* Ti3Ir2CoAl3 (P-62m): hybrid DFT (HSE06) bulk modulus 184 GPa
* monoclinic GaAlIn2SbAs3 (No. 8): r2SCAN+SOC energy of mixing from In2Al2SbAs3 and In2Ga2SbAs3 in the Cm structure 10.54 meV/atom
* monoclinic Ba2CN2Cl2 (No. 12): DFT-PBEsol shear modulus (Hill average) 12.62 GPa, Young's modulus (Hill average) 34.25 GPa, highest zone-centre vibration of the computed cell 1996 cm⁻¹, Poisson's ratio (Hill average) 0.357, longitudinal speed of sound in a polycrystal 3.861 km/s, transverse speed of sound in a polycrystal 1.819 km/s
* hexagonal Ag3Cd (No. 187): rSCAN volume 18.0 Å³ per atom
* trigonal MoTaSe2Te2 (No. 156), biaxial ε∥ = +0.8%, (0001) plane: DFT (LDA) density of states within about 0.2 eV of the Fermi level 0.508 states/eV per atom
* monoclinic PdSnTe3S (No. 8): rVV10 formation energy -0.16 eV per atom
* tetragonal SnMg2SiN4 (No. 121), pressure: 8 GPa: TASK theoretical smallest direct gap 3.305 eV
* orthorhombic RuV3 (No. 71): optPBE-vdW density of states within about 0.2 eV of the Fermi level 0.688 states/eV per atom, mean Fermi velocity 4.306 10⁵ m/s
* rhombohedral RhCsTe2 (No. 166): LAK formation energy -0.70 eV per atom
* tetragonal ZnAu2Ni (No. 119): DFT-PBEsol lowest optical phonon at the zone centre (negative if imaginary) 113.3 cm⁻¹, resistivity from phonons at 300 K (in the basal plane) 7.682 μΩ cm, resistivity from phonons at 300 K (along c) 3.609 μΩ cm, electron-phonon coupling constant λ 0.167, electrons' mean free path at 300 K 19.12 nm
* tetragonal Al3RuFe2 (No. 123): DFT-PBEsol net magnetic moment 0.26 μB per atom
* tetragonal ScB3N4 (No. 115): hybrid DFT (HSE06) theoretical smallest direct gap 2.348 eV
* tetragonal ZnTi (No. 123): DFT (r2SCAN) resistivity at 300 K 23.5 μΩ cm
* SrHg (Pm-3m): DFT (r2SCAN) density of states within about 0.4 eV of the Fermi level 0.650 states/eV per atom
* hexagonal NbS (No. 187), (10-10) biaxial strain, ε∥ = +2%, ε⊥ = 0: SevenNet-0 (machine-learned potential) (remark: without LO-TO splitting) highest zone-center phonon frequency 238 cm⁻¹
* rhombohedral alite (Ca3SiO5), (10-10) biaxial strain, ε∥ = -3.6%, ε⊥ = 0: hybrid DFT (HSE06) theoretical smallest direct gap 4.893 eV
* YScGe2 (Amm2): DFT (r2SCAN) resistivity at 300 K 28.2 μΩ cm
* orthorhombic TiAgNaRb2Se4 (No. 21): PET-MAD-S 1.6 (machine-learned potential) (remark: doubtful: the cell and its end members may not have kept one structure) energy of mixing from Rb2Ag2TiSe4 and Rb2Na2TiSe4 in the C222 structure -9.636 meV/atom
* trigonal SnCu2Au (No. 156): DFT (r2SCAN) elastic constant C44 -26.23 GPa, Drude plasma energy (mean over directions) 8.412 eV, Drude plasma energy (in the basal plane) 8.464 eV, Drude plasma energy (along c) 8.308 eV, resistivity times mean free path, ρλ (mean over directions) 8.458 10⁻¹⁶ Ω m², resistivity times mean free path, ρλ (in the basal plane) 8.319 10⁻¹⁶ Ω m²
* cubic NbTi3N (No. 221): hybrid DFT (HSE06) theoretical band gap 0.00 eV
* hexagonal AgKF2 (No. 194), (11-20) biaxial strain, ε∥ = +3%, ε⊥ = 0: r2SCAN+D3(BJ) mean electronic relative permittivity 2.517, long-wavelength refractive index (mean over directions) 1.587
* monoclinic Nb2PbO6 (No. 12): DFT-PBEsol hole mass (harmonic mean over directions) 0.721 m_e, shear modulus (Hill average) 43.78 GPa, Young's modulus (Hill average) 113.9 GPa, Poisson's ratio (Hill average) 0.301, longitudinal speed of sound in a polycrystal 5.001 km/s [measured: Nb2PbO6 (phase not stated): Young's modulus = 35 GPa (ceramic, 298 K); Nb2PbO6 (Amm2): longitudinal speed of sound = 2.75 km/s (ceramic, thickness direction of transducer element)]
* tetragonal In2NAs (No. 115), biaxial ε∥ = -0.8%, (001) plane: DFT (LDA) volume 20.6 Å³ per atom
* monoclinic K2Te5 (No. 12): DFT-PBEsol bulk modulus 21 GPa